Within r²SCAN+U, Pu3KCs2O12 [R-3m] is found to have a theoretical bandgap of 1.35 eV.
BaAgAu [P-6m2] was studied in r2SCAN, where its Drude plasma frequency equals 3.91 eV, its RMS Fermi velocity equals 7.57 ×10⁵ m/s, its resistivity–mean free path product (ρλ) equals 24.9 ×10⁻¹⁶ Ω m², its smallest intraband plasma frequency equals 3.06 eV, its maximum plasma energy ħω_p equals 4.28 eV and its resistivity × MFP along the best axis equals 21.3 ×10⁻¹⁶ Ω m².
Within r2SCAN, SnAuNi [F-43m] is found to have a volume-specific absorption cross-section σ_abs/V of a small sphere in H₂O (400–700 nm) of 18 μm²/μm³ and a volume-specific absorption cross-section σ_abs/V of a small sphere in H₂O (700–1350 nm) of 4.9 μm²/μm³.
Within r2SCAN, Ir3TiY2 [P6_3/mmc] is found to have a Bader partial charge averaged over Y sites of 1.64 e, a Bader partial charge averaged over Ti sites of 1.34 e and a Bader partial charge averaged over Ir sites of -1.54 e.
Within r2SCAN, InPd2Sc3 [P4/mmm] is found to have a shear modulus of elasticity of 39.3 GPa, an elastic modulus of 104 GPa, a Poisson's ratio ν of 0.32, a density of 6.59 g cm⁻³, an inverse volume compressibility of 98.1 GPa and a universal elastic anisotropy (AU) of 0.37.
MgRh2Te [P4/mmm] was studied in r2SCAN, where its shear modulus of elasticity equals 51.0 GPa, its elastic modulus equals 137 GPa, its Poisson's ratio ν equals 0.34, its density equals 9.20 g cm⁻³, its inverse volume compressibility equals 146 GPa and its universal elastic anisotropy (AU) equals 0.50.
Within r²SCAN+rVV10, MnBa2Te3 [Cmcm] is found to have a me*[100] of 0.36 m_e, an electron mass parallel to the b-axis of 0.63 m_e and an electron effective mass me* along the c direction of 0.71 m_e.
Within r2SCAN, FeScSi2 [Pbam] is found to have a bulk modulus K of 124 GPa.
Ga4Au3MgCa2 [P-4m2] was studied in r2SCAN, where its density of states at the Fermi level equals 0.45 per eV per atom.
Ni3TeO8 [P2] was studied in r²SCAN+U, where its shear modulus of elasticity equals 83.0 GPa, its elastic modulus equals 215 GPa, its Poisson's ratio ν equals 0.30, its density equals 6.06 g cm⁻³, its inverse volume compressibility equals 173 GPa and its universal elastic anisotropy (AU) equals 0.25.
NbZr14Sc [Amm2] was studied in r2SCAN, where its formation energy from the elements equals 0.07 eV/atom.
Within r2SCAN, Pb3I2O6Cl4 [C2/c] is found to have a Cl 3p electron count per atom (filled states) of 5.5, a centre of gravity of the occupied Cl 3p states with respect to the top of the valence band of -1.30 eV, an O 2p electron count per atom (filled states) of 4.9 and a centre of gravity of the occupied O 2p states with respect to the top of the valence band of -2.49 eV.